Simulation summary

According to LDA, FePb2C6P6 [P-3] (remark: doubtful: it includes the strain energy of another functional's geometry) has a formation energy per atom of 1.15 eV per atom. According to HSE06, Cd2HgSSe2 [Cmc2_1] has a theoretical E_g (direct) of 1.171 eV and a harmonic mean of the directional hole effective masses of 0.295 m0. According to r2SCAN, MnAuNiAl [Pmmm] (remark: not the ground state; doubtful: it relaxed to a cell whose proportions differ from the given one's by over 8%) has a lowest optical-branch frequency at the BZ center (negative for an imaginary mode) of 68.95 cm^-1. At the LDA level, Ti5WCo4 [P4/mmm] shows a mean density of states in a window of roughly ±0.2 eV centred on E_F of 1.056 states/eV per atom. According to HSE06, TlVBr6 [F-43m] has an onset of the high-absorption region (α ≥ 10/μm) of 1.796 eV, an optical reflectance for 589 nm light of 38.12 %, an extinction coefficient at 589 nm of 1.979, a refractive index n (λ = 193 nm) of 1.526 and an extinction coefficient at 193 nm of 1.318. At the HSE06 level, LuAlH6 [R-3m] (under 6 GPa pressure) shows a conduction-band effective mass of 0.28 m0. At the LDA level, CaIn2SiO6 [Cc] ((001)-plane biaxial strain: -2.4%) shows a theoretical E_g (direct) of 2.246 eV. At the AM05 level, HfPdP [P-62m] shows a mean density of states in a window of roughly ±0.2 eV centred on E_F of 0.570 states/eV per atom. At the OFR2 level, MgSn2As2 [R-3m] shows a formation energy per atom of -0.25 eV per atom. At the PBEsol level, Rb2LiI3Br6 [C2/m] (remark: doubtful) shows a harmonic mean of the directional hole effective masses of 1.565 m0. At the TASK level, GaSe2 [P1] (uniaxial [100] strain of +2.4%) (remark: doubtful) shows a harmonic mean of the directional hole effective masses of 1.083 m0. According to HSE06+BSE, MgTe [F-43m] ([111] axis strained by -4.5%, remaining dimensions unchanged) has a median energy of optical transitions of 4.731 eV. At the HSE06 level, SrAsF [Cmcm] (remark: doubtful: the k-mesh, or the interpolation on it, may be too coarse) shows a mean density of states in a window of roughly ±0.2 eV centred on E_F of 0.152 states/eV per atom. Experimentally, InP (F-43m) has a formation enthalpy of -88.7 kJ/mol (298 K). According to WC, rock-salt InP has a formation energy per atom of -0.03 eV per atom. According to HSE06, ZnHg3Se2Te2 [Cmm2] has a theoretical E_g (direct) of 0.320 eV. At the r2SCAN+D3(BJ) level, BiSeI [P2_1/m] ((100)-plane biaxial strain: +0.5%) shows a conduction-band effective mass of 0.26 m0.